Computed values

Calculations on an unsupported 7-cation-layer Hf₀.₅Zr₀.₅O₂ (100) slab cleaved from the antipolar Pbca phase (Miller indices referred to a 10.0 × 5.2 × 5.1 Å cell, alternating Hf and Zr planes, clean surface) with r2SCAN+rVV10 (remark: not checked against measurements) yield a magnitude of the out-of-plane cation off-centering relative to the anions at the slab center of 0.001 angstrom.